InGaZnO<sub>4</sub> in the amorphous state, O atom (bonded to 4 In at 2.12 to 2.30 Å), quenched, defect-free, sample ID 8 / r²SCAN (remark: such values missed their lab check; a learned potential made the glass) / nuclear quadrupole coupling constant C_Q of ¹⁷O -1.22 MHz / η<sub>Q</sub> 0.48
hydroxylated m-HfO<sub>2</sub>(-111) with 2.3 terminal and 2.3 bridging OH groups per nm², band of the O-H stretch of hydrogen-bonded OH bonded to two Hf (one mode per cell) at the reacting site after the step OH* + EtSH → SEt* + H2O, 1.3 nm² supercell / r2SCAN+rVV10 (remark: such values missed their lab check in r2SCAN+rVV10; the product may have lower forms; rough for a hydrogen-bonded group) / anharmonic wavenumber estimated from a Morse potential 2984 cm^-1
reaction Al(C2H5)(Cp)* → Al(Cp)* + C2H5* on Al/Sc-terminated Al3Sc(111) / rev-vdW-DF2 (remark: this method missed its lab check) / activation barrier relative to the adsorbed reactant 0.60 eV
gas-phase ligand-exchange TS for TiI4 + TiCl4 → TiClI3 + TiCl3I, 2-step reaction in the singlet state, step 2 / ωB97X-D3(BJ) / r(Ti–I) of the scissile bond 3.22 Å / Ti-I MBO (bond broken on reaction) 0.23 / r(Ti–Cl) of the scissile bond 3.18 Å / Ti-Cl MBO (bond broken on reaction) 0.12 / Ti-Cl internuclear distance for the bond formed in going from reactants to products 2.20 Å / titanium-chlorine bond order from Mayer analysis for the bond that the reaction forms 1.05